Computed values

compound; space group; system; method; remark; result
monoclinic ZrO₂; -; H–O defect pair (Hᵢ–Oᵢ), charge state -1; DFT-r2SCAN; such values missed their lab check, which had only other elements; "initial-state ΔE_B(Zr 3d), defective minus perfect crystal, for a single atom 2.4 Å from the defect centre (lower signed value of 2 site types there) -0.23 eV; initial-state ΔE_B(Zr 3d) w.r.t. perfect crystal (one atom at r = 2.4 Å from defect center, higher-valued of 2 site types at this r) 0.17 eV; initial-state shift in Zr 3d core-electron binding energy (ΔCEBE) from its perfect-crystal value, for a single atom 2.5 Å from the defect center -0.12 eV; Zr 3d ΔBE (initial state, defective minus perfect crystal, 2-atom average at 2.9 Å from the defect center) -0.17 eV; initial-state shift in Zr 3d core-electron binding energy (ΔCEBE) from its perfect-crystal value, for a single atom 3.1 Å from the defect center -0.25 eV; initial-state shift in Zr 3d core-electron binding energy (ΔCEBE) from its perfect-crystal value, for a single atom 4.0 Å from the defect center -0.25 eV"
ordered Hf₀.₅Zr₀.₅O₂; Pc, #7; Al–vacancy defect pair (AlHf–VO), ferroelectric orthorhombic phase with alternating (001) planes of Hf and Zr, q = -1, at the O site neighboring 2 Hf at 2.13–2.25 Å and 2 Zr at 2.13–2.26 Å; DFT-r2SCAN; such values missed their lab check, which had only other elements; "initial-state shift in Zr 3d core-electron binding energy (ΔCEBE) from its perfect-crystal value, for a single atom 2.7 Å from the defect center -0.83 eV; initial-state shift in Zr 3d core-electron binding energy (ΔCEBE) from its perfect-crystal value, for a single atom 3.0 Å from the defect center -0.63 eV; initial-state shift in Zr 3d core-electron binding energy (ΔCEBE) from its perfect-crystal value, for a single atom 4.4 Å from the defect center -0.16 eV"
ZrSiO4; I41/amd; Al on Si's site, charge -1; DFT-r2SCAN; such values missed their lab check, which had only other elements; "Zr 3d ΔBE (initial state, defective minus perfect crystal, 2-atom average at 3.0 Å from the defect center) -0.47 eV; Zr 3d ΔBE (initial state, defective minus perfect crystal, 2-atom average at 3.6 Å from the defect center) -0.47 eV"